DFT results

[HSE06] a Si dangling bond (backed by three C) near the interface of SiO2 on the polar faces of 4H-SiC (model 3), 0.7 Å into the 4H-SiC from interface 1, the Si face, (0001), of 4H-SiC against SiO2 (remark: one site in one model; this method failed its lab check): defect level (+1/0) above E_V of 4H-SiC = 1.54 eV, defect level (0/-1) above E_V of 4H-SiC = 2.84 eV